monoclinic La₃SbBiAs (C2/c, #15), at a pressure of 1 GPa | PBEsol | density of states within about 0.4 eV of the Fermi energy: 0.222 states/eV per atom
cubic HfPtZn₂ (F-43m, #216) | WC | density of states within about 0.2 eV of the Fermi energy: 0.388 states/eV per atom | average Fermi velocity: 4.231 10⁵ m/s
Ti2HgI2Br2 (C2/m) | LDA | highest Γ-point phonon frequency of the simulation cell: 310.1 cm-1
Mg3Ga2O6 (R3m), -1.6% biaxial strain in the (0001) plane | PBEsol | total (electronic + ionic) dielectric constant: 10.7
monoclinic BaAs₂P (C2/m, #12) | LDA (VWN) | calculated energy band gap: 0.31 eV
orthorhombic In₂Al₂GaP₄As (Imm2, #44) | r²SCAN | average ε∞: 8.949 | polarization-averaged long-wavelength refractive index: 2.991
VPd3 (Pm-3m), +2.25% uniaxial strain along [111], other dimensions held | HSE06 (remark: not the ground state) | density of states within about 0.2 eV of the Fermi energy: 0.709 states/eV per atom | degree of spin polarisation around EF: 31.48 % | highest spin magnetic moment among all atomic sites: 2.253 Bohr magnetons
TaRuCo (P63/mmc), -3% uniaxial strain along [0001] | PBEsol | density of states within about 0.2 eV of the Fermi energy: 0.646 states/eV per atom | strain energy: 16.40 meV per atom | stress along the uniaxial loading direction (positive for tension): -13.49 GPa
CaLaPd2As2 (P-3m1), +2.4% uniaxial strain along [11-20] | r²SCAN (remark: without LO-TO splitting) | ω_max(Γ): 217 cm-1
tetragonal YGaSi₂ (P4/mmm, #123) | PBEsol | bulk modulus B: 88 GPa
monoclinic Sr₂TaNbO₇ (Cm, #8) | r²SCAN | mean atomic volume: 17.8 Å^3/atom
rhombohedral AlGa₄As₅ (R3m, #160) | PET-OMat-S (machine-learned potential) | shear modulus (VRH average): 38.98 GPa | aggregate Young's modulus Y (VRH): 96.32 GPa | Poisson's ratio (Hill): 0.235 | calculated Vickers hardness (empirical relation): 5.886 GPa | longitudinal wave velocity of the polycrystalline aggregate: 4.868 km s⁻¹ | polycrystalline transverse sound velocity: 2.863 km s⁻¹
hexagonal Zr₃Rh₂AuAl₃ (P-62m, #189) | LDA (remark: doubtful: the average over energy may be far from the value at the Fermi level itself, and can even change the other way) | density of states within about 0.2 eV of the Fermi energy: 0.390 states/eV per atom
monoclinic Al₂S₃ (C2/m, #12), -3% equibiaxial strain in (001) | vdW-DF | mean atomic volume: 22.9 Å^3/atom
rhombohedral Pb₂Zn₃S₂Te₃ (R3m, #160) | r2SCAN+rVV10 | directionally averaged hole effective mass (harmonic mean): 0.338 m_0
orthorhombic Hf₂ZrGa₃ (Cmmm, #65) | HSE06 | lowest optical phonon frequency at Γ (imaginary shown as negative): 115.7 cm-1
tetragonal CaCuSn (P4/nmm, #129) | r²SCAN | lowest optical phonon frequency at Γ (imaginary shown as negative): 45.02 cm-1
orthorhombic La₂Ag₃AuSi₄ (C222, #21) | PBEsol | formation energy: -0.59 eV per atom
rhombohedral KAsF₆ (R-3, #148), uniaxially strained by -1.5% along [0001] | PBEsol | strain energy: 0.357 meV per atom | stress along the uniaxial loading direction (positive for tension): -0.518 GPa
orthorhombic YRhZn (Cmcm, #63) | HSE06 | calculated energy band gap: 0.00 eV
NaAgHgGeSSe3 (P1) | PBEsol | ΘD (elastic): 158.9 K
orthorhombic NbMo₂Si₆ (C222, #21), (001) in-plane biaxial strain of +2%, no out-of-plane cell relaxation | r²SCAN | density of states within about 0.2 eV of the Fermi energy: 0.275 states/eV per atom | strain energy: 15.65 meV per atom | mean in-plane stress σ∥ (positive = tensile): 8.632 GPa
cubic WSe₃ (Pm-3m, #221), (001) in-plane biaxial strain of +2.4%, no out-of-plane cell relaxation | SOGGA11 | calculated energy band gap: 0.00 eV
tetragonal Mg₂TaPt₃ (P4/mmm, #123) | PBEsol | lowest optical phonon frequency at Γ (imaginary shown as negative): 62.21 cm-1 | ρab (phonon-limited, 300 K): 9.394 μΩ cm | e-ph resistivity at 300 K (I ∥ c): 8.728 μΩ cm | electron-phonon mass enhancement parameter λ: 0.314 | electron mean free path at 300 K: 17.31 nm